crystal  system  theory  remark  core-level Cu 2p3/2 binding energy (from the Fermi level, calibrated to one measured line) [eV]  core-level Cu 2p3/2 binding-energy shift (relative to the substrate's own line) [eV]
bare Cu(111)  surface Cu atom (bonded to 9 Cu, and to I of the adsorbate; level with the adsorbate-free surface's top heavy atom; one of 8 alike) beside reacted InI3 (split into In (on Cu) and 3 × I (on Cu)), coverage 1.14 per nm²  RPBE ΔSCF on r2SCAN+rVV10 geometries  its lab check passed, but had no case like this; other products may be lower  932.70  -0.11